formula; space group; case; theory; result
BaGa2As2; P21/c; Ge on As's site, site 4e at 0.24 0.68 0.05; r²SCAN+rVV10 with HSE06 band edges; "transition level ε(0/−) measured from the VBM 0.24 eV; transition level ε(0/−) measured down from the CBM 1.49 eV"
monazite-type strontium selenate; -; neutral V(Se) defect, μ_Se at the Se-rich limit; DFT (r2SCAN); defect formation energy 6.4 eV
(1 0 1)-oriented LuPd2Si2 surface; I4/mmm; terminated by half a layer of Lu over Pd; DFT (r2SCAN); mean of the two principal surface stresses (tension positive) 0.6 N/m
TaMo2B2; P4/mbm; neutral V(B) defect, μ_B at the B-rich limit; DFT (r2SCAN); defect formation energy 1.2 eV